Simulation summary

At the hybrid DFT (HSE06) level, a random alloy of SnSe1.889Te0.111 (P-3m1) shows a calculated band gap with spin-orbit coupling of 1.08 eV and a least direct gap at the points calculated of 1.81 eV.